Q: What does DFT (LDA) give for neutral Zr_Ti (site 1 of 2) in orthorhombic zirconium titanium oxide (ZrTi₃O₈) (#65) (48-atom cell)?
A: The mean radial displacement of the defect's first coordination shell (positive outward) is 0.105 angstrom and the maximum host-atom displacement Δr_max is 0.128 angstrom.

Q: What does PBE+D3(BJ) give for neutral V_Te (site 3 of 3) in triclinic Sb₄S₃Te₃ (#1) (40-atom cell)?
A: The mean radial displacement of the defect's first coordination shell (positive outward) is -0.198 angstrom and the maximum host-atom displacement Δr_max is 0.471 angstrom.

Task: estimate the DFT-PBEsol result for neutral V_Sn in monoclinic Si₄Ge₃Sn (#8) (32-atom cell).
Answer: mean radial displacement of the defect's first coordination shell (positive outward) -0.430 angstrom and maximum host-atom displacement Δr_max 0.587 angstrom

Q: What does DFT-PBEsol give for neutral V_S in rhombohedral In₂CS (#160) (28-atom cell)?
A: The mean radial displacement of the defect's first coordination shell (positive outward) is -0.161 angstrom and the maximum host-atom displacement Δr_max is 0.293 angstrom.

Task: estimate the DFT-PBEsol result for neutral V_Ti in monoclinic zirconium titanium silicide (ZrTiSi₂) (#11) (32-atom cell).
Answer: mean radial displacement of the defect's first coordination shell (positive outward) -0.060 angstrom and maximum host-atom displacement Δr_max 0.115 angstrom

Task: estimate the DFT-PBE result for neutral V_Te (4-fold site) in rhombohedral silver chromium telluride (AgCrTe₂) (#160) (28-atom cell).
Answer: mean radial displacement of the defect's first coordination shell (positive outward) 0.113 angstrom and maximum host-atom displacement Δr_max 0.202 angstrom

Q: What does DFT (r2SCAN) give for neutral V_Ta in orthorhombic intermetallic TiTaAl₄ (#38) (36-atom cell)?
A: The mean radial displacement of the defect's first coordination shell (positive outward) is -0.032 angstrom and the maximum host-atom displacement Δr_max is 0.077 angstrom.

Task: estimate the DFT (LDA) result for neutral V_Ti (site 1 of 3) in orthorhombic Ti₄CN₃ (#47) (32-atom cell).
Answer: mean radial displacement of the defect's first coordination shell (positive outward) 0.044 angstrom and maximum host-atom displacement Δr_max 0.067 angstrom

Task: estimate the PBE+D3(BJ) result for neutral Se_S in hexagonal Ga₂SeS (#187) (72-atom cell).
Answer: mean radial displacement of the defect's first coordination shell (positive outward) 0.040 angstrom and maximum host-atom displacement Δr_max 0.041 angstrom

Q: What does DFT-PBE give for neutral V_O (next to 1 Ga and 3 In) in hexagonal indium gallium aluminum oxide (In₂GaAlO₆) (#187) (30-atom cell)?
A: The mean radial displacement of the defect's first coordination shell (positive outward) is -0.021 angstrom and the maximum host-atom displacement Δr_max is 0.193 angstrom.

Task: estimate the DFT-PBEsol result for neutral V_Zr in alpha-Zr (#194) (36-atom cell).
Answer: mean radial displacement of the defect's first coordination shell (positive outward) -0.024 angstrom and maximum host-atom displacement Δr_max 0.042 angstrom

Q: What does DFT (LDA) give for neutral V_Ge (site 7 of 9) in monoclinic Ge₉Si (#8) (30-atom cell)?
A: The mean radial displacement of the defect's first coordination shell (positive outward) is -0.386 angstrom and the maximum host-atom displacement Δr_max is 0.512 angstrom.

Task: estimate the DFT-PBEsol result for neutral Zr_Ti in orthorhombic zirconium titanium silicide (ZrTiSi₄) (#38) (30-atom cell).
Answer: mean radial displacement of the defect's first coordination shell (positive outward) 0.054 angstrom and maximum host-atom displacement Δr_max 0.067 angstrom

Q: What does DFT (r2SCAN) give for neutral V_Zn (site 2 of 5) in orthorhombic Zn₅S₃SeTe (#44) (30-atom cell)?
A: The mean radial displacement of the defect's first coordination shell (positive outward) is -0.295 angstrom and the maximum host-atom displacement Δr_max is 0.568 angstrom.

Q: What does DFT (LDA) give for a neutral As vacancy (site 1 of 2) in Al4As2SbP (R3m) (32-atom cell)?
A: The mean radial displacement of the defect's first coordination shell (positive outward) is -0.268 angstrom and the maximum host-atom displacement Δr_max is 0.424 angstrom.

Q: What does DFT-PBEsol give for a neutral Pt vacancy in ZrPtGe2 (Pmn21) (32-atom cell)?
A: The mean radial displacement of the defect's first coordination shell (positive outward) is -0.116 angstrom and the maximum host-atom displacement Δr_max is 0.221 angstrom.